additional I adatom on Ni/Si-terminated NiSi(111) already covered with 6.0 I per nm² (surface cell area 1.16 nm²) was studied in r2SCAN+rVV10//rev-vdW-DF2 (remark: the same calculation in rev-vdW-DF2 missed its lab check on clean surfaces; the surface itself rearranges; the layer rearranges into a higher form than its reference, and a lower one may exist), where its adsorption energy E_ads (negative = bound) equals -1.59 eV and its shift in adsorption energy vs. the clean surface (positive if weaker) equals 1.33 eV.
Within ωB97M-V//r2SCAN+rVV10, AlMeCl2 adsorbed on bare monoclinic HfO2(-111) (0.76 intact molecules per nm²) (remark: not checked against measurements; counts from the monomer, though the vapour can be largely dimers) is found to have an adsorption energy (negative if bound) of -3.53 eV.
Rh(acac)(cod) adsorbed on Rh(211) precovered with 7.9 NH per nm² (1.78 nm² cell, acac: acetylacetonate, cod: 1,5-cyclooctadiene) was studied in r2SCAN+rVV10//rev-vdW-DF2 (remark: the same calculation in rev-vdW-DF2 missed its lab check on clean surfaces; the slab's lower magnetic state isn't used), where its adsorption energy E_ads (negative = bound) equals -1.63 eV.
atomic Cl adsorbed on Ru/Si-terminated CsCl-type RuSi(110) precovered with 3.1 Cl per nm² (surface cell area 0.97 nm²) was studied in optB88-vdW//rev-vdW-DF2 (remark: the same calculation in rev-vdW-DF2 missed its lab check on clean surfaces), where its adsorption energy E_ads (negative = bound) equals -3.12 eV and its shift in adsorption energy vs. the clean surface (positive if weaker) equals -0.14 eV.
Within r2SCAN+rVV10//rev-vdW-DF2, Al(CH3)3 adsorbed on Al-terminated γ-TiAl(110) precovered with 3.7 CH3CH(CH3)O per nm² (surface cell area 1.37 nm²) (remark: the same calculation in rev-vdW-DF2 missed its lab check on clean surfaces; an adsorbed state may be short-lived; it may split as it lands; the search may have missed a lower arrangement of the layer; the slab's lower magnetic state isn't used) is found to have an adsorption energy E_ads (negative = bound) of -0.41 eV.
Al(CH3)2Cl adsorbed on Al-terminated RuAl(100) carrying 2.5 preadsorbed C2H5C5H4 per nm² (surface cell area 1.61 nm²) was studied in RPBE//rev-vdW-DF2 (remark: the same calculation in rev-vdW-DF2 missed its lab check on clean surfaces; the search may have missed a lower arrangement of the layer), where its adsorption energy E_ads (negative = bound) equals 1.06 eV.
Within r2SCAN+rVV10, SiH3(NiPr2) adsorbed on bare bixbyite In2O3(111) (coverage 0.56 per nm², intact) (remark: not checked against measurements; at best metastable, as a reacted form is lower in r2SCAN+rVV10) is found to have an adsorption energy (negative if bound) of -1.28 eV.
TaF5 adsorbed on Ta-precovered (17.7 nm⁻²) Si-terminated TaSi2(10-12) (surface cell area 1.53 nm²) was studied in r2SCAN+rVV10//rev-vdW-DF2 (remark: the same calculation in rev-vdW-DF2 missed its lab check on clean surfaces; an adsorbed state may be short-lived; the layer has a lower arrangement that the search missed), where its adsorption energy E_ads (negative = bound) equals -5.47 eV and its shift in adsorption energy vs. the clean surface (positive if weaker) equals -4.55 eV.
SiHBr3 adsorbed on Si-terminated ZrSi2(021) (axes c < a < b) was studied in rev-vdW-DF2 (remark: this method missed its lab check), where its adsorption energy E_ads (negative = bound) equals -0.49 eV and its formation energy referenced to gas-phase HBr, SiH4 and H2 equals -2.79 eV.
Within r2SCAN+rVV10, aniline adsorbed on fluorinated hexagonal La2O3(0001), with 15.0 F per nm² (0.83 intact molecules per nm²) (remark: not checked against measurements; one of several forms of this termination; the surface is metastable, as it has a lower form) is found to have an adsorption energy (negative if bound) of -1.21 eV.
NO* on rutile TiO2(110) chlorinated with 2.6 on-top and 2.6 bridging Cl per nm² (0.87 intact molecules per nm²) was studied in r2SCAN+rVV10 (remark: not checked against measurements; depends on the slab's thickness), where its adsorption energy (negative if bound) equals -0.56 eV.
ZrCl4 on the fluorinated (111) surface of bixbyite Y2O3 carrying 9.3 F atoms per nm² (0.52 intact molecules per nm²) was studied in rev-vdW-DF2//r2SCAN+rVV10 (remark: not checked against measurements; one of several forms of this termination), where its adsorption energy (negative if bound) equals -2.21 eV.
adsorbed N2H4 on an isolated S-deficient MoS2 monolayer, one out of every 16 upper-face S atoms being absent (0.72 intact molecules per nm²) was studied in r2SCAN+rVV10 (remark: not checked against measurements), where its adsorption energy (negative if bound) equals -0.44 eV.
Within RPBE-D3//r2SCAN+rVV10, GaEt3 adsorbed on bare MgO(100) (0.71 intact molecules per nm²) (remark: not checked against measurements) is found to have an adsorption energy (negative if bound) of -1.57 eV.
Within rev-vdW-DF2//r2SCAN+rVV10, SiMe3Cl adsorbed on 4H-SiC(000-1), with one H on each top C atom (1.02 intact molecules per nm²) (remark: not checked against measurements) is found to have an adsorption energy (negative if bound) of -0.34 eV.
MgCp2 adsorbed on α-cristobalite SiO2(101) with 4.9 F per nm² (0.61 intact molecules per nm²) was studied in RPBE-D3//r2SCAN+rVV10 (remark: not checked against measurements), where its adsorption energy (negative if bound) equals -0.39 eV.